At the PBEsol on HSE06 geometries level, Rh on Ga's site in β-Ga2O3 (C2/m) (charge +1, spin 1/2, on the Ga site with 6 O at a mean 2.00 Å, about Cs symmetry, nucleus: O with 2 Ga at 1.88 Å and 1 Rh at 1.93 Å, 1.93 Å from the atom with the most spin) shows an isotropic hyperfine parameter a for ¹⁷O of -11.5 MHz, an A_dip(¹⁷O) (A∥ = A_iso + 2A_dip) of -27.6 MHz, a C_Q(¹⁷O) of 4.29 MHz and a local spin population from Voronoi analysis of 0.173 electrons.
At the optB86b-vdW on r2SCAN geometries level, Be migration by the interstitial mechanism in TiB2 (P6/mmm) (remark: not checked against measurements; may not be converged with the cell's size) shows a transition-state solution energy of Be, highest saddle, vs. elemental bulk Be of 6.38 eV.
According to r2SCAN+rVV10, a free-standing (010) slab of antipolar orthorhombic (Pbca) ZrO₂ with 6 cation layers (indexed on a 10.1 × 5.3 × 5.1 Å cell, with 2 HF taken up on each face per 51 Å² cell) (remark: not checked against measurements; the bare film is only metastable) has an E_ads per HF on the clean slab (negative if exothermic) of -2.746 eV.
At the PBE0-D3(BJ)/SMD//B3LYP-D4 level, the scission by HF(aq) with HCl(aq) of the Si–N bond in the Si(NHSiH₃)₂(NH₂)-NHSiH₃ cluster model of SiN_x (3 further explicit waters, etchant at 1 mol/L, its parts already together, associative path) (remark: this method missed its lab check; the change with temperature is unreliable; ωB97M-V's Si-N barriers are far below those from measured etch rates) shows a log10(k_Eyring/s⁻¹) per bond at 80 °C with 1 mol/L pre-associated etchant of 8.0.
At the r2SCAN+rVV10 level, the etch step (*Si)3CH + CH3(g) → (*Si)3C• + CH4(g) (CH3• taking H) on 4H-SiC(000-1), with one H on each top C atom (0.98 nm² cell) (remark: on the hexagonally stacked one of this polytype's two terraces) shows a C-H distance at the transition state (a bond that the reaction forms) of 1.43 Å, a scissile C–H bond length in the transition structure of 1.28 Å and a lower bound on the imaginary frequency of the transition state of 1309 cm-1.
At the r2SCAN on HSE06 geometries level, Os on In's site in bixbyite In2O3 (Ia-3) (charge +1, spin 1, on the In site with 6 O at a mean 2.18 Å, about Ci symmetry, nucleus: Os with 6 O at 1.99 to 2.05 Å, part of the defect and with the most spin) (remark: transition-metal guests' couplings missed their lab check; the orbital term is left out, and may be large; the isotropic part lacks core polarization; in a test radical the isotropic part was over 25% off the all-electron value) shows an axial part b of the ¹⁸⁹Os hyperfine interaction (A∥ = a_iso + 2b) of 32.2 MHz.
At the harmonic transition-state theory on rev-vdW-DF2 level, the reaction Mo(cyclo[CCHCHCHCH])(Cp)* → Mo(Cp)* + cyclo[CCHCHCHCH]* on Mo/N-terminated β-Mo2N(001) (remark: this method missed its lab check on barriers; the saddle has no imaginary mode on a rigid slab; the barrier may be too low, as DFT didn't follow the whole path; the barrier may be far too high, as the path may not begin at the reactant's lowest pose) shows a base-10 logarithm of the per-site reverse rate constant in s⁻¹ at 300 °C and unit coverages of 4.3.
According to harmonic transition-state theory on optB88-vdW//rev-vdW-DF2, the reaction AlCl2* + CuCl* → AlCl3* + Cu* on Al/Cu-terminated θ-CuAl2(101) (remark: the same calculation in rev-vdW-DF2 missed its lab check on barriers; only an estimate, as no saddle converged) has a common logarithm of the rate constant of the forward reaction in s⁻¹ per site, at 200 °C and unit coverages of 8.0, a common logarithm of the rate constant of the forward reaction in s⁻¹ per site, at 300 °C and unit coverages of 8.8, a common logarithm of the rate constant of the forward reaction in s⁻¹ per site, at 400 °C and unit coverages of 9.4 and a base-10 logarithm of the per-site reverse rate constant in s⁻¹ at 300 °C and unit coverages of 7.0.
At the DD-PBE0 level, H_i in amorphous InGaZnO₄ with a low mass density of 4.75 g/cm³ (168-atom sample no. 4, Fermi level at the conduction band minimum, against ½H2) (remark: a learned potential made the glass; the activation energy is too high, to judge by measurements) shows an E_f + E_m (lowest formation energy, long-range migration barrier), q = +1 of 0.87 eV.
At the LAK on r2SCAN geometries level, an O atom (bonded to 1 Ga and 2 Zn; 2.94 Å from the defect) at an O vacancy holding one H (charge +1; as H on metal; the missing O was bonded to 1 Ga and 2 Zn; nearest metals Ga at 1.7 Å, Zn at 2.0 Å, Zn at 2.2 Å, Zn at 2.9 Å and Zn at 3.8 Å) in a-GaZnO (Ga:Zn = 1:1) (remark: such values missed their lab check; a learned potential made the glass) shows a nuclear quadrupole coupling constant C_Q of ¹⁷O of 4.56 MHz.
According to r2SCAN-D4/SMD//B3LYP-D4 with no outer waters, the aqueous equilibrium [Cu(H2O)4]⁺ + C5H10NO2S⁻ ⇌ [Cu(C5H10NO2S)(H2O)2] + 2 H2O (ligand, in any protonation state: L-methioninate) (remark: the same calculation in ωB97M-V/SMD missed its lab check; the method's mean absolute error on like measurements is 10.1 log units) has a log10 K_assoc at T = 25 °C of 17.3.
According to r2SCAN on HSE06 geometries, technetium on the aluminum site (TcAl) in α-alumina (R3̄c) (charge +3, spin 1/2, about C1 symmetry, nucleus: O with 3 Al at 1.92 to 2.10 Å and 1 Tc at 1.97 Å, 1.97 Å from the atom with the most spin) has a C_Q(¹⁷O) of 3.30 MHz and a local spin population from Voronoi analysis of 0.051 electrons.